Task: estimate the rev-vdW-DF2 result for alpha-VSr2O4(001) surface (12.6 Å thick).
Answer: work function 2.08 eV

Task: estimate the PBEsol result for Ag6Pd7(10-11) surface [R-3m, no. 166] (4.4 Å thick).
Answer: work function 4.75 eV

Q: What does HSE06 give for Zn2Pt3V(101) surface [P4/mmm, no. 123] (10.7 Å thick)?
A: The work function is 4.77 eV.

Q: What does HSE06 give for a (311) slab of Al2Au (≈13 Å thick, Al → In substitution at the outermost Al sites)?
A: The work function is 4.50 eV.

Task: estimate the HSE03 result for the (001) surface of Sc3Zn4Al2 [C2/m] (7.3 Å film).
Answer: work function 3.86 eV

Q: What does r2SCAN+rVV10 give for NiMg5(101) surface [P4/mmm, no. 123] (9.0 Å thick)?
A: The work function is 3.42 eV.

Q: What does PBEsol give for NiPt2Fe3(100) surface [C2/m, no. 12] (6.4 Å thick)?
A: The work function is 5.14 eV.

Task: estimate the PBEsol result for the (100) surface of YMn2Si2 [I4/mmm] (7.7 Å film).
Answer: work function 4.25 eV

Task: estimate the PBEsol result for the (110) surface of Cr2FeAl [F-43m] (8.0 Å film) (remark: doubtful).
Answer: work function 4.83 eV

Task: estimate the PBEsol result for MoAs(11-20) surface [P-6m2, no. 187] (6.6 Å thick).
Answer: work function 4.58 eV

Q: What does HSE03+SOC give for the (001) surface of BaIrIn2 [Cmcm] (4.0 Å film)?
A: The work function is 3.26 eV.

Q: What does WC give for a (110) slab of ZnIrScY (thickness t ≈ 10 Å)?
A: The work function is 3.36 eV.

Q: What does PBEsol give for MoTa5(10-10) surface [P-3m1, no. 164] (15.9 Å thick)?
A: The work function is 3.91 eV.

Task: estimate the optPBE-vdW result for MnCu4Se4(001) surface [I-42m, no. 121] (11.1 Å thick).
Answer: work function 4.67 eV

Task: estimate the r2SCAN result for a (11-20) film of PdSe2 (about 8 Å thick, with Sn for the outermost Pd) (remark: doubtful).
Answer: work function 4.25 eV

Q: What does PBEsol give for Al6ZnAg3(10-10) surface [P-3m1, no. 164] (7.6 Å thick)?
A: The work function is 4.15 eV.